{"compound": "NbTaCr2C4", "space_group": "R-3m", "method": "GGA-PBEsol", "total magnetic moment per atom [μ_B/atom]": 0.39}
{"compound": "Sn3Se3S2Te", "space_group": "Cm", "system": "same cell size and shape as W3Se3S2Te", "method": "r²SCAN+D3(BJ)", "electronic DOS in a window of about ±0.2 eV centered on the Fermi energy [states/eV per atom]": 0.319}
{"compound": "D022 VPt3", "space_group": "I4/mmm", "method": "GGA-PBEsol", "single-crystal elastic constant C12 [GPa]": 236.2, "single-crystal elastic constant C13 [GPa]": 219.4, "single-crystal elastic constant C33 [GPa]": 382.9, "single-crystal elastic constant C44 [GPa]": 157.4, "maximum site-projected spin moment [μ_B]": 0.507, "νH": 0.306, "experiment": "VPt3 (phase not stated): ordered moment 1 μB (for V, 1.7 K, atomically ordered)"}
{"compound": "LaPtSn2Si", "space_group": "I4mm", "method": "OFR2", "electronic DOS in a window of about ±0.2 eV centered on the Fermi energy [states/eV per atom]": 0.286}
{"compound": "YCdAsO", "space_group": "P4/nmm", "method": "TASK", "hole effective mass (harmonic mean over directions) [m0]": 0.430}
{"compound": "CoSnBi", "space_group": "R-3m", "method": "rVV10", "cell volume per atom [A^3/atom]": 23.0}
{"compound": "Yb4Sb2O", "space_group": "I4/mmm", "system": "same cell size and shape as Eu4Sb2O", "method": "GGA-PBEsol", "mean nearest-neighbor separation [Å]": 2.703, "avg. 1NN shell distance (Yb site) [Å]": 2.456}
{"compound": "KLaAs", "space_group": "Imm2", "system": "at 2 GPa", "method": "r²SCAN", "cell volume per atom [A^3/atom]": 29.9}